First-principles data

The Cr<sub>i</sub> defect in monoclinic Ga<sub>2</sub>O<sub>3</sub> was studied in hybrid DFT (HSE06) (remark: a lower state may be missing; this method missed its lab check on levels), where its zero phonon line (electron capture at charge +4) equals 3.33 eV, its relaxation energy (electron capture at charge +4) equals 1.04 eV, its mean phonon energy (electron capture at charge +4) equals 87 meV, its classical barrier to nonradiative capture (electron capture at charge +4) equals 1.26 eV, its emission peak if radiative (electron capture at charge +4) equals 2.29 eV and its emission width at 300 K (electron capture at charge +4) equals 0.73 eV.

Within ωB97M-V//r2SCAN+rVV10, EtOH adsorbed on amorphous HfO2 with 6.7 F per nm² (intact molecule, surface coverage 0.84 nm^-2) (remark: not checked against measurements; one small patch, and a learned potential made the glass; the surface is metastable, as it has a lower form; a bond of the surface opens) is found to have an adsorption energy (negative if bound) of -1.56 eV.

A Ga atom (in C2H6Ga; bonded to 2 C, and to 2 O of the surface) of the adsorbed product of the step O-H* + GaMe3 → O-GaMe2* + CH4 on α-cristobalite SiO<sub>2</sub> (101) with silanol number α<sub>OH</sub> = 4.9 nm⁻² (single silanols) (adsorption density 0.61 nm⁻²) was studied in r2SCAN on r2SCAN+rVV10 geometries (remark: the product may have lower forms), where its Bader charge of Ga (ground state) equals 1.48 e, its Bader charge of Ga (with the core hole, counting its charge) equals 1.80 e and its adsorbate's gain of Bader electrons with the core hole (which overstates the charge transfer) equals 0.21.

gaseous MnH(CO)5 (name: pentacarbonylhydridomanganese) was studied in binary-encounter-Bethe (BEB) theory on Hartree-Fock orbitals with an ωB97M-V threshold (remark: not checked against measurements; its ionization threshold is unsure; Hartree-Fock's electronic state may differ from DFT's), where its peak total electron-impact ionization cross section equals 16.0 Å² and its electron energy at the peak of the ionization cross section equals 100 eV.

Within harmonic transition-state theory on optB88-vdW//rev-vdW-DF2, the surface reaction Al(CH<sub>3</sub>O)I<sub>2</sub>_ads → AlI<sub>2</sub>_ads + CH<sub>3</sub>O_ads on Al<sub>3</sub>Ta(110), Al termination (remark: the same calculation in rev-vdW-DF2 missed its lab check on barriers; a stray imaginary mode, so a lower structure may lie near) is found to have a log10 of the forward rate constant in s⁻¹ (200 °C) of 3.5, a log10 of the forward rate constant in s⁻¹ (300 °C) of 5.2, a log10 of the forward rate constant in s⁻¹ (400 °C) of 6.4, a log10 of the backward rate constant in s⁻¹ (300 °C, per site at unit coverages) of 11.3 and a log10 of the reaction probability per collision from the gas (300 °C) of 0.0.

Within PBE0-D3(BJ), the gas-phase reaction WO2Br2 + NH3 → WO2Br(NH2) + HBr is found to have a magnitude of the transition state's imaginary frequency of 591 cm-1, a N-H distance in the transition state (breaking bond) of 1.389 Å, a W-Br distance in the transition state (breaking bond) of 3.462 Å, a Br-H distance in the transition state (forming bond) of 1.611 Å and a W-N distance in the transition state (forming bond) of 2.029 Å.

Within r2SCAN+rVV10 with HSE06 band edges, the Bi<sub>W</sub> defect in 2H-WS<sub>2</sub> (optimal growth conditions for doping, Bi at -1.13 eV and W at -2.74 eV on a chemical-potential scale where the pure elements are 0) (remark: a lower state may be missing; not checked against measurements) is found to have a formation energy with Fermi level at valence band top (charge 0) of 4.83 eV.

An O atom (bonded to 1 In, 1 Ga and 1 Zn; 3.29 Å from the defect) at an O vacancy holding one H (charge -1; as H on metal; the missing O was bonded to 2 In, 1 Ga and 1 Zn; nearest metals Zn at 1.8 Å, In at 1.8 Å, Zn at 2.5 Å, In at 2.7 Å and In at 3.5 Å) in amorphous 4:1:1 indium-gallium-zinc oxide was studied in LAK on r2SCAN geometries (remark: such values missed their lab check; a learned potential made the glass; it may ionize in a larger cell; metals trap two of the electrons, and in HSE06 such forms are almost never as stable as charge +1), where its quadrupole coupling C_Q of ¹⁷O equals 5.48 MHz.